{"compound": "Gd(OH)Se", "space_group": "P21/m, monoclinic", "method": "r2SCAN", "DOS effective mass md* of the conduction band [m_e]": 6.0, "effective density of states for electrons at T = 300 K [cm^-3]": 3.7e+20, "spacing of the two lowest conduction bands in the spin channel of the CBM [eV]": 0.00, "hole mass [m_e]": 0.93, "DOS effective mass m*_DOS (holes) [m_e]": 2.0, "effective density of states for holes at T = 300 K [cm^-3]": 7.1e+19}
{"compound": "Ag2SbPS4", "space_group": "Cm", "method": "r2SCAN", "DOS effective mass md* of the conduction band [m_e]": 1.9, "effective density of states for electrons at T = 300 K [cm^-3]": 6.8e+19, "ΔE to next CB [eV]": 0.42, "hole mass [m_e]": 1.4, "DOS effective mass m*_DOS (holes) [m_e]": 2.6, "effective density of states for holes at T = 300 K [cm^-3]": 1.1e+20}
{"compound": "Tl3TeF", "space_group": "Pm-3m, cubic", "method": "r2SCAN+rVV10", "DOS effective mass md* of the conduction band [m_e]": 0.28, "effective density of states for electrons at T = 300 K [cm^-3]": 3.7e+18, "ΔE to next CB [eV]": 1.92, "hole mass [m_e]": 0.30, "DOS effective mass m*_DOS (holes) [m_e]": 0.62, "effective density of states for holes at T = 300 K [cm^-3]": 1.2e+19}
{"compound": "C6H14F2MoN2O4", "space_group": "C2/c, monoclinic", "method": "r2SCAN+rVV10", "DOS effective mass md* of the conduction band [m_e]": 20, "effective density of states for electrons at T = 300 K [cm^-3]": 2.3e+21, "ΔE to next CB [eV]": 0.00, "hole mass [m_e]": 11, "DOS effective mass m*_DOS (holes) [m_e]": 9.0, "effective density of states for holes at T = 300 K [cm^-3]": 6.8e+20}
{"compound": "In2USnO8", "space_group": "Cmmm", "method": "r2SCAN", "DOS effective mass md* of the conduction band [m_e]": 23, "effective density of states for electrons at T = 300 K [cm^-3]": 2.8e+21, "ΔE to next CB [eV]": 0.39, "hole mass [m_e]": 2.5, "DOS effective mass m*_DOS (holes) [m_e]": 4.0, "effective density of states for holes at T = 300 K [cm^-3]": 2e+20}
{"compound": "C3H7ClFN", "space_group": "P21/c, monoclinic", "method": "r2SCAN+rVV10", "DOS effective mass md* of the conduction band [m_e]": 4.0, "effective density of states for electrons at T = 300 K [cm^-3]": 2e+20, "ΔE to next CB [eV]": 0.00, "hole mass [m_e]": 5.2, "DOS effective mass m*_DOS (holes) [m_e]": 9.9, "effective density of states for holes at T = 300 K [cm^-3]": 7.8e+20}
{"compound": "Mn2VO4", "space_group": "P1, triclinic", "method": "r2SCAN+U", "DOS effective mass md* of the conduction band [m_e]": 7.2, "effective density of states for electrons at T = 300 K [cm^-3]": 4.8e+20, "spacing of the two lowest conduction bands in the spin channel of the CBM [eV]": 0.01, "separation between the spin-up and spin-down conduction band minima [eV]": 0.94, "hole mass [m_e]": 3.7, "DOS effective mass m*_DOS (holes) [m_e]": 2.9}
{"compound": "Ca3Y3AgS8", "space_group": "R-3m, rhombohedral", "method": "r2SCAN", "DOS effective mass md* of the conduction band [m_e]": 1.5, "effective density of states for electrons at T = 300 K [cm^-3]": 4.7e+19, "ΔE to next CB [eV]": 0.00, "hole mass [m_e]": 1.0, "DOS effective mass m*_DOS (holes) [m_e]": 2.4, "effective density of states for holes at T = 300 K [cm^-3]": 9.5e+19}
{"compound": "Ac2SeF4", "space_group": "R-3m, rhombohedral", "method": "r2SCAN", "DOS effective mass md* of the conduction band [m_e]": 0.58, "effective density of states for electrons at T = 300 K [cm^-3]": 1.1e+19, "ΔE to next CB [eV]": 1.01, "hole mass [m_e]": 1.7, "DOS effective mass m*_DOS (holes) [m_e]": 4.7, "effective density of states for holes at T = 300 K [cm^-3]": 2.6e+20}
{"compound": "KBaSeBr", "space_group": "P4/mmm, tetragonal", "method": "r2SCAN+rVV10", "DOS effective mass md* of the conduction band [m_e]": 0.64, "effective density of states for electrons at T = 300 K [cm^-3]": 1.3e+19, "ΔE to next CB [eV]": 0.46, "hole mass [m_e]": 0.76, "DOS effective mass m*_DOS (holes) [m_e]": 2.5, "effective density of states for holes at T = 300 K [cm^-3]": 1e+20}
{"compound": "lisitsynite (KSi2BO6)", "method": "r2SCAN", "DOS effective mass md* of the conduction band [m_e]": 0.52, "effective density of states for electrons at T = 300 K [cm^-3]": 9.5e+18, "ΔE to next CB [eV]": 1.15, "hole mass [m_e]": 29, "DOS effective mass m*_DOS (holes) [m_e]": 22, "effective density of states for holes at T = 300 K [cm^-3]": 2.5e+21}
{"compound": "NaMoCl6", "space_group": "P42/m, tetragonal", "method": "r2SCAN+U+rVV10", "DOS effective mass md* of the conduction band [m_e]": 3.2, "effective density of states for electrons at T = 300 K [cm^-3]": 1.4e+20, "spacing of the two lowest conduction bands in the spin channel of the CBM [eV]": 0.00, "hole mass [m_e]": 8.1, "DOS effective mass m*_DOS (holes) [m_e]": 10, "effective density of states for holes at T = 300 K [cm^-3]": 8.4e+20}
{"compound": "C8H14O4", "space_group": "P1", "method": "r2SCAN+rVV10", "DOS effective mass md* of the conduction band [m_e]": 7.7, "effective density of states for electrons at T = 300 K [cm^-3]": 5.3e+20, "ΔE to next CB [eV]": 0.62, "hole mass [m_e]": 6.8, "DOS effective mass m*_DOS (holes) [m_e]": 10, "effective density of states for holes at T = 300 K [cm^-3]": 8.1e+20}
{"compound": "NaYF4 (sodium yttrium tetrafluoride)", "space_group": "P4/mmm, tetragonal", "method": "r2SCAN", "DOS effective mass md* of the conduction band [m_e]": 0.71, "effective density of states for electrons at T = 300 K [cm^-3]": 1.5e+19, "ΔE to next CB [eV]": 0.07, "hole mass [m_e]": 2.8, "DOS effective mass m*_DOS (holes) [m_e]": 3.6, "effective density of states for holes at T = 300 K [cm^-3]": 1.7e+20}
{"compound": "Li3Tl3MnCl8", "space_group": "R-3m, rhombohedral", "method": "r2SCAN+U+rVV10", "DOS effective mass md* of the conduction band [m_e]": 0.43, "effective density of states for electrons at T = 300 K [cm^-3]": 7.2e+18, "spacing of the two lowest conduction bands in the spin channel of the CBM [eV]": 0.76, "hole mass [m_e]": 2.3, "DOS effective mass m*_DOS (holes) [m_e]": 5.0, "effective density of states for holes at T = 300 K [cm^-3]": 2.8e+20}
{"compound": "Tl2WI2Cl4", "space_group": "C2/m, monoclinic", "method": "r2SCAN+U+rVV10", "DOS effective mass md* of the conduction band [m_e]": 2.8, "effective density of states for electrons at T = 300 K [cm^-3]": 1.2e+20, "spacing of the two lowest conduction bands in the spin channel of the CBM [eV]": 0.96, "hole mass [m_e]": 1.1, "DOS effective mass m*_DOS (holes) [m_e]": 2.1, "effective density of states for holes at T = 300 K [cm^-3]": 7.8e+19}
{"compound": "Ag4Mo5O17", "space_group": "P-1", "method": "r2SCAN", "DOS effective mass md* of the conduction band [m_e]": 4.8, "effective density of states for electrons at T = 300 K [cm^-3]": 2.6e+20, "ΔE to next CB [eV]": 0.05, "hole mass [m_e]": 2.9, "DOS effective mass m*_DOS (holes) [m_e]": 4.6, "effective density of states for holes at T = 300 K [cm^-3]": 2.5e+20}
{"compound": "CsTmSiS4", "space_group": "P212121, orthorhombic", "method": "r2SCAN+rVV10", "DOS effective mass md* of the conduction band [m_e]": 2.8, "effective density of states for electrons at T = 300 K [cm^-3]": 1.2e+20, "ΔE to next CB [eV]": 0.00, "hole mass [m_e]": 2.3, "DOS effective mass m*_DOS (holes) [m_e]": 5.2, "effective density of states for holes at T = 300 K [cm^-3]": 2.9e+20}
{"compound": "AlCr5Se8", "space_group": "F-43m, cubic", "method": "r2SCAN", "DOS effective mass md* of the conduction band [m_e]": 2.1, "effective density of states for electrons at T = 300 K [cm^-3]": 7.8e+19, "spacing of the two lowest conduction bands in the spin channel of the CBM [eV]": 0.17, "separation between the spin-up and spin-down conduction band minima [eV]": 0.11, "hole mass [m_e]": 3.2, "DOS effective mass m*_DOS (holes) [m_e]": 3.9}
{"compound": "MnSb3(PO4)6", "space_group": "P1, triclinic", "method": "r2SCAN+U", "DOS effective mass md* of the conduction band [m_e]": 9.2, "effective density of states for electrons at T = 300 K [cm^-3]": 7e+20, "spacing of the two lowest conduction bands in the spin channel of the CBM [eV]": 0.94, "separation between the spin-up and spin-down conduction band minima [eV]": 1.01, "DOS effective mass m*_DOS (holes) [m_e]": 15, "effective density of states for holes at T = 300 K [cm^-3]": 1.4e+21}
{"compound": "ordered ZrI1.5Br1.5", "space_group": "P-62m, hexagonal", "method": "r2SCAN+rVV10", "DOS effective mass md* of the conduction band [m_e]": 3.1, "effective density of states for electrons at T = 300 K [cm^-3]": 1.4e+20, "ΔE to next CB [eV]": 0.19, "hole mass [m_e]": 0.31, "DOS effective mass m*_DOS (holes) [m_e]": 2.8, "effective density of states for holes at T = 300 K [cm^-3]": 1.1e+20}
{"compound": "CoRuF6", "space_group": "R-3, rhombohedral", "method": "r2SCAN+U", "DOS effective mass md* of the conduction band [m_e]": 19, "effective density of states for electrons at T = 300 K [cm^-3]": 2e+21, "spacing of the two lowest conduction bands in the spin channel of the CBM [eV]": 0.00, "hole mass [m_e]": 27, "DOS effective mass m*_DOS (holes) [m_e]": 18, "effective density of states for holes at T = 300 K [cm^-3]": 1.9e+21}
{"compound": "Bi4O5I2", "space_group": "P21", "method": "r2SCAN", "DOS effective mass md* of the conduction band [m_e]": 0.83, "effective density of states for electrons at T = 300 K [cm^-3]": 1.9e+19, "ΔE to next CB [eV]": 0.02, "hole mass [m_e]": 4.2, "DOS effective mass m*_DOS (holes) [m_e]": 6.2, "effective density of states for holes at T = 300 K [cm^-3]": 3.9e+20}
{"compound": "Cs2Fe2O(PO4)2", "space_group": "P-1", "method": "r2SCAN+U", "DOS effective mass md* of the conduction band [m_e]": 30, "effective density of states for electrons at T = 300 K [cm^-3]": 4.1e+21, "spacing of the two lowest conduction bands in the spin channel of the CBM [eV]": 0.03, "hole mass [m_e]": 19, "DOS effective mass m*_DOS (holes) [m_e]": 13, "effective density of states for holes at T = 300 K [cm^-3]": 1.2e+21}